Computed values

Within HSE, Al2BP3O12 in C2 is found to have a calculated direct gap E_g^dir of 8.10 eV. AgCs₃O in P6₃/mmc, no. 194 was studied in HSE, where its calculated direct gap E_g^dir equals 2.24 eV. In the lab, CdTe (F-43m) shows a band gap of 1.45 eV (298 K). Within HSE, zinc-blende CdTe in F-43m is found to have a calculated direct gap E_g^dir of 1.51 eV. F₃Sb in Ama2, no. 40 was studied in HSE, where its calculated direct gap E_g^dir equals 6.34 eV.